compound & symmetry & system & functional & remark & result \\
\hline
zinc-blende InP & F-43m & W on In's site, in its lowest form at each charge & DD-r2SCAN & - & diagonal component of the isotropic elastic dipole tensor, P$_{11}$ = P$_{22}$ = P$_{33}$ (charge state 0, positive for lattice expansion) -4.3 eV \\
cubic ZnSe & - & Cu substitutional on Zn, lowest-energy structure taken separately for each charge & DD-r2SCAN & not checked against measurements & diagonal component of the isotropic elastic dipole tensor, P$_{11}$ = P$_{22}$ = P$_{33}$ (charge state -1, E$_{F}$ at VBM, positive for lattice expansion) -2.0 eV \\